Calculations on NaCu<sub>2</sub>VS<sub>4</sub> in P-42m, #111 (uniaxial strain ∥ [110]: +2.4%) with DFT-PBEsol yield a calculated band gap of 0.94 eV.
Calculations on Ga<sub>2</sub>Al<sub>2</sub>PAs<sub>3</sub> in P3m1, #156 (uniaxial strain ∥ [0001]: +1%) with DFT-HSE06 yield a calculated band gap of 1.80 eV.
With DFT-HSE06, we obtain for HfGeS<sub>4</sub> in I4<sub>1</sub>/a, #88 a calculated band gap of 0.92 eV.
With HSE12, we obtain for Pb<sub>2</sub>KCuS<sub>2</sub>F<sub>2</sub> in P-4m2, #115 a calculated band gap of 2.66 eV.
With evGW0@r²SCAN, we obtain for NaGaCl<sub>3</sub>Br in Cm, #8 (uniaxial strain ∥ [010]: -1.2%) a calculated band gap of 7.42 eV.
Calculations on MgHfO3 in P4mm with DFT-r2SCAN yield a calculated band gap of 2.61 eV.
Calculations on a sheet of ordered AlTe<sub>0.5</sub>Se<sub>0.5</sub> with HLE17 yield a calculated band gap of 2.61 eV.
Calculations on Ti<sub>2</sub>MnPt<sub>2</sub>CuAl<sub>2</sub> in P-4m2, #115 with DFT-HSE06 yield a calculated band gap of 0.00 eV.